Computed values

## L21 Co2FeAl, dilute Ru solute
DFT (r2SCAN) results
remark: it replaces Co
dissolution enthalpy under solute-saturated conditions: 0.45 eV
volume change of the host lattice: 4.3 Å³ per solute atom
solute magnetic moment: 0.2 μ_B

## CrB-type TaB, dilute boron-site oxygen (O_{B})
DFT (r2SCAN) results
dissolution enthalpy under solute-saturated conditions: 3.15 eV
volume change of the host lattice: 2.8 Å³ per solute atom

## A15 V3Si (space group Pm-3n), dilute B solute on Si's site
DFT (r2SCAN) results
dissolution enthalpy under solute-saturated conditions: 1.84 eV
volume change of the host lattice: -6.3 Å³ per solute atom

## Y5Ru2 (space group C2/c, No. 15), dilute Sr solute
DFT (r2SCAN) results
remark: it replaces Y
dissolution enthalpy under solute-saturated conditions: 0.76 eV
volume change of the host lattice: 6.7 Å³ per solute atom